Crystal  Case  Theory  Remark  Result
amorphous SiO2 with 4.1 OH per 100 Å² of surface  reaction O-[C3H9Si]* + Ru(EtCp)(dmpd) → O-Ru(EtCp)* + [C3H9Si]dmpd (Ru(EtCp)(dmpd) = (2,4-dimethylpentadienyl)(ethylcyclopentadienyl)ruthenium) at a full inhibitor layer of (dimethylamino)trimethylsilane (bound by SiMe3(NMe2) + H* → SiC3H9* + C2H7N; 2.8 per nm²), less one molecule per cell,, 1.45 nm² cell  r2SCAN+rVV10  not checked against measurements; a higher saddle may lie on the way; from a constrained structure, not a true saddle; one patch of a glass that a learned potential made; the slab has a lower form  E_TS relative to the separated reactants 2.02 eV; activation barrier from the adsorbed state 2.79 eV
NH2/NH-terminated amorphous Si3N4 (4.3 NH2/nm², 4.3 NH/nm²)  reaction N-H* + MoCl5 → N-MoCl4* + HCl at a full inhibitor layer of methanesulfonic acid (bound by MeSO3H + NH2* → CH3SO3* + NH3; 3.4 per nm²), less one molecule per cell,, 1.16 nm² cell  optB88-vdW//r2SCAN+rVV10  not checked against measurements; its edge-sharing tetrahedra may be unusually reactive; one patch of a glass that a learned potential made; the slab has a lower form  E_TS relative to the separated reactants -0.41 eV; activation barrier from the adsorbed state 0.77 eV; TS energy on the inhibited surface relative to that on the uninhibited surface, each at its best site 0.61 eV; reaction energy from the separated reactants to the adsorbed products -0.78 eV; energy of the separated products relative to the separated reactants 0.31 eV
bare ruthenium(0001)  reaction [C4H9S]* + TiCl4 → Cl* + [C4H9S]TiCl3 at a full inhibitor layer of butanethiol (bound by BuSH → C4H9S* + ½ H2; 5.7 per nm²), 1.57 nm² cell  optB88-vdW//r2SCAN+rVV10  not checked against measurements; from a constrained structure, not a true saddle; the top may be a constrained point on the way into the layer  E_TS relative to the separated reactants 1.81 eV
bare W(110)  reaction Si2Cl6 → Si(SiCl3)Cl2* + Cl* at a full inhibitor layer of (dimethylamino)trimethylsilane (bound by SiMe3(NMe2) → SiC5H14N* + ½ H2; 2.0 per nm²), less one molecule per cell,, 1.48 nm² cell  rev-vdW-DF2//r2SCAN+rVV10  not checked against measurements; an unconfirmed saddle; other bonds change too  E_TS relative to the separated reactants -3.85 eV; TS energy on the inhibited surface relative to that on the uninhibited surface, each at its best site -3.28 eV